- Ag$_3$Sb/Ge(110) stack: r²SCAN with HSE06 band edges (remark: this method failed its lab check) barrier height Φ$_{Bn}$ 0.70 eV, barrier height Φ$_{Bp}$ -0.05 eV
- LiNbO$_3$(11$\bar{2}$0) (R3c) with a TiAl$_3$(112) (I4/mmm) overlayer: r²SCAN+rVV10 with HSE06 band edges (remark: this method failed a lab check: a barrier's change between two metals on one substrate) barrier height Φ$_{Bn}$ 0.73 eV, barrier height Φ$_{Bp}$ 4.30 eV
- Ni3Sn4 on α-Ga2O3(0001): r²SCAN with HSE06 band edges (remark: this method failed its lab check) barrier height Φ$_{Bn}$ 1.42 eV, barrier height Φ$_{Bp}$ 3.20 eV
- I4/mmm Pt2Si (100) deposited on I-42m Cu2ZnGeS4 (110): r²SCAN+rVV10 with HSE06 band edges (remark: this method failed a lab check: a barrier's change between two metals on one substrate) barrier height Φ$_{Bn}$ 1.03 eV, barrier height Φ$_{Bp}$ 0.64 eV
- TaSi$_2$/Si(100) stack, with segregated Ga: r²SCAN with HSE06 band edges (remark: this method failed its lab check) barrier height Φ$_{Bn}$ 0.69 eV, barrier height Φ$_{Bp}$ 0.43 eV
- Ru(10$\bar{1}$1)–1L-SnO interface: r²SCAN+rVV10 with HSE06 band edges (remark: this method failed a lab check: a barrier's change between two contacts, against spectra) barrier height Φ$_{Bn}$ 1.766 eV, barrier height Φ$_{Bp}$ 2.223 eV
- Al(111) deposited on ScPO$_4$(100) (zircon type): r²SCAN+rVV10 with HSE06 band edges barrier height Φ$_{Bn}$ 1.58 eV
- Zn(0001) deposited on Si$_3$N$_4$(10$\bar{1}$0) (β-silicon nitride structure): r²SCAN+rVV10 with HSE06 band edges barrier height Φ$_{Bn}$ 3.85 eV
- Ca$_2$SnO$_4$(111) (Pbam) with a WC(10$\bar{1}$0) (P$\bar{6}$m2) overlayer: r²SCAN+rVV10 with HSE06 band edges (remark: this method failed a lab check: a barrier's change between two metals on one substrate) barrier height Φ$_{Bn}$ 1.30 eV, barrier height Φ$_{Bp}$ 3.17 eV
- Im-3m Mo(110) on P63/mmc MoS2(0001): r²SCAN+rVV10 with HSE06 band edges (remark: this method failed a lab check: a barrier's change between two metals on one substrate) barrier height Φ$_{Bn}$ 0.65 eV, barrier height Φ$_{Bp}$ 0.79 eV
- ScRe$_2$/4H-SiC(000$\bar{1}$) stack: r²SCAN with HSE06 band edges (remark: this method failed its lab check) barrier height Φ$_{Bn}$ 0.97 eV, barrier height Φ$_{Bp}$ 2.16 eV
- GdTaO$_4$(001) (P2/c) with a Cu$_3$Au(100) (Pm$\bar{3}$m) overlayer: r²SCAN+rVV10 with HSE06 band edges (remark: this method failed a lab check: a barrier's change between two metals on one substrate; 4f levels left out) barrier height Φ$_{Bn}$ 1.08 eV, barrier height Φ$_{Bp}$ 4.52 eV